Computed values

| Formula | System | Method | Result |
|---|---|---|---|
| the gas-phase reaction Ir(MeCp)(chd) + HF → IrF(chd) + MeCpH | chd: 1,3-cyclohexadiene | PBE0-D3(BJ) | magnitude of the imaginary frequency at the transition state 905 cm-1; breaking F-H bond length in the transition state 1.192 Å; breaking Ir-C bond length in the transition state 3.009 Å; TS C-H bond distance (bond being made) 1.338 Å; TS Ir-F bond distance (bond being made) 2.145 Å |
| the gas-phase reaction Al(CH3)2F → Al(CH2)F + CH4 | - | PBE0-D3(BJ) | magnitude of the imaginary frequency at the transition state 1230 cm-1; C-H bond length in the transition state (breaking bond) 1.681 Å; Al-C bond length in the transition state (breaking bond) 2.167 Å; C···H distance in the TS geometry (bond making) 1.332 Å |
| gas-phase reaction TaF4(NHtBu) → TaF4(NH2) + Me2C=CH2 | - | PBE0-D3(BJ) | magnitude of the imaginary frequency at the transition state 541 cm-1; breaking C-H bond length in the transition state 1.156 Å; breaking N-C bond length in the transition state 2.738 Å; TS N-H bond distance (bond being made) 1.885 Å |
| gas-phase reaction GeI4 + HF → GeFI3 + HI | - | PBE0-D3(BJ) | magnitude of the imaginary frequency at the transition state 245 cm-1; breaking F-H bond length in the transition state 1.076 Å; breaking Ge-I bond length in the transition state 3.125 Å; TS I-H bond distance (bond being made) 1.960 Å; TS Ge-F bond distance (bond being made) 1.993 Å |
| gas-phase reaction SnH3(NEtMe) → SnH3(NHMe) + C2H4 | - | PBE0-D3(BJ) | magnitude of the imaginary frequency at the transition state 1124 cm-1; breaking C-H bond length in the transition state 1.698 Å; breaking N-C bond length in the transition state 1.553 Å; TS N-H bond distance (bond being made) 1.152 Å |
| gas-phase reaction PH2(tBu) → PH3 + Me2C=CH2 | - | PBE0-D3(BJ) | magnitude of the imaginary frequency at the transition state 947 cm-1; breaking C-H bond length in the transition state 1.283 Å; breaking P-C bond length in the transition state 2.736 Å; TS P-H bond distance (bond being made) 1.774 Å |
| the gas-phase reaction Si(nPr)(NMe2)3 → SiH(NMe2)3 + propene | - | PBE0-D3(BJ) | magnitude of the imaginary frequency at the transition state 443 cm-1; breaking C-H bond length in the transition state 1.845 Å; breaking Si-C bond length in the transition state 2.267 Å; TS Si-H bond distance (bond being made) 1.576 Å |
| gas-phase reaction Ta(iBu)F4 → TaHF4 + Me2C=CH2 | - | PBE0-D3(BJ) | magnitude of the imaginary frequency at the transition state 395 cm-1; breaking C-H bond length in the transition state 1.699 Å; breaking Ta-C bond length in the transition state 2.350 Å; TS Ta-H bond distance (bond being made) 1.821 Å |
| the gas-phase reaction AsH2(hmds) → AsH + SiMe3(NHSiMe3) | hmds: bis(trimethylsilyl)amido | PBE0-D3(BJ) | magnitude of the imaginary frequency at the transition state 1497 cm-1; breaking As-H bond length in the transition state 1.632 Å; breaking As-N bond length in the transition state 2.081 Å; TS N-H bond distance (bond being made) 1.383 Å |
| the gas-phase reaction GeH3(NEt2) → GeH2 + HNEt2 | - | PBE0-D3(BJ) | magnitude of the imaginary frequency at the transition state 1472 cm-1; breaking Ge-H bond length in the transition state 1.612 Å; breaking Ge-N bond length in the transition state 1.993 Å; TS N-H bond distance (bond being made) 1.507 Å |
| gas-phase reaction SiH3(NHiPr) → SiH4 + HN=CMe2 | - | PBE0-D3(BJ) | magnitude of the imaginary frequency at the transition state 694 cm-1; breaking C-H bond length in the transition state 2.036 Å; breaking Si-N bond length in the transition state 1.853 Å; TS Si-H bond distance (bond being made) 1.706 Å |
| gas-phase reaction Mg(NHMe)2 → MgH(NHMe) + HN=CH2 | - | PBE0-D3(BJ) | magnitude of the imaginary frequency at the transition state 377 cm-1; breaking C-H bond length in the transition state 1.966 Å; breaking Mg-N bond length in the transition state 2.122 Å; TS Mg-H bond distance (bond being made) 1.803 Å |